lead zirconate (space group P2_1/m, monoclinic), -1.2% uniaxial strain along [010] by DFT-r2SCAN => energy relative to the unstrained structure 1.026 meV/atom, σ_uniaxial (tensile > 0) -1.768 GPa
AgCl2F4FrSn (space group C2, monoclinic), +1.6% biaxial strain in the (001) plane, other dimensions held by DFT-PBEsol => energy relative to the unstrained structure 1.594 meV/atom, average in-plane stress (tensile positive) 0.621 GPa
Cu4P3S4 (space group P-1), -2.4% biaxial strain in the (001) plane by DFT-PBEsol => energy relative to the unstrained structure 6.875 meV/atom, average in-plane stress (tensile positive) -2.513 GPa
Cu2AuGaSe4 (copper gold gallium selenide) (space group I-42m, tetragonal), -1% biaxial strain in the (100) plane by PET-OMat-S (machine-learned potential) => energy relative to the unstrained structure 0.443 meV/atom, average in-plane stress (tensile positive) -0.334 GPa
chalcopyrite copper aluminum diselenide (space group I-42d, tetragonal), -1.5% biaxial strain in the (100) plane by MACE-MPA-0 (machine-learned potential) => energy relative to the unstrained structure 2.392 meV/atom, average in-plane stress (tensile positive) -1.153 GPa
hafnium triselenide (space group P2_1/m, monoclinic), +0.75% uniaxial strain along [010] by r2SCAN+D3(BJ) => energy relative to the unstrained structure 0.534 meV/atom, σ_uniaxial (tensile > 0) 1.009 GPa
TaW2B4 (space group Immm), +1.12% shear strain between [100] and [010] by PET-MAD-S 1.6 (machine-learned potential) => energy relative to the unstrained structure 0.958 meV/atom, shear stress 2.746 GPa
Ag-Al compound Ag7Al3 (space group C2/m, monoclinic), +0.75% shear strain between [001] and [010] by DFT-r2SCAN => energy relative to the unstrained structure 0.180 meV/atom, shear stress 0.459 GPa
α-Ga4GeO8, -1.5% uniaxial strain along [010] by DFT-r2SCAN => energy relative to the unstrained structure 2.541 meV/atom, σ_uniaxial (tensile > 0) -4.781 GPa
Fe6InSb (space group P4/mmm), +3.6% biaxial strain in the (001) plane by DFT-PBEsol => energy relative to the unstrained structure 10.34 meV/atom, average in-plane stress (tensile positive) 2.386 GPa
Pd-Cu compound PdCu8 (space group I4/mmm, tetragonal), +2.4% uniaxial strain along [001] by PET-OMAD-S (machine-learned potential) => energy relative to the unstrained structure 1.706 meV/atom, σ_uniaxial (tensile > 0) 2.035 GPa
La8NP3S3 (space group R-3m, rhombohedral), +2% biaxial strain in the (10-10) plane, other dimensions held by PET-OMat-S (machine-learned potential) => energy relative to the unstrained structure 10.94 meV/atom, average in-plane stress (tensile positive) 3.011 GPa
magnesium aluminate (space group Cmcm, orthorhombic), +3.6% biaxial strain in the (001) plane, other dimensions held by PET-MAD-S 1.6 (machine-learned potential) => energy relative to the unstrained structure 31.15 meV/atom, average in-plane stress (tensile positive) 14.88 GPa
CuC2N3 (space group Pnma), +1% biaxial strain in the (001) plane by DFT-PBEsol => energy relative to the unstrained structure -0.074 meV/atom, average in-plane stress (tensile positive) 0.244 GPa
Ba2HfZrF12 (space group C222), +1% biaxial strain in the (100) plane by CHGNet 0.3.0 (machine-learned potential) => energy relative to the unstrained structure 1.446 meV/atom, average in-plane stress (tensile positive) 1.466 GPa
cobalt monoboride (space group I4_1/amd, tetragonal), -1% biaxial strain in the (001) plane by MACE-MPA-0 (machine-learned potential) => energy relative to the unstrained structure 2.082 meV/atom, average in-plane stress (tensile positive) -4.245 GPa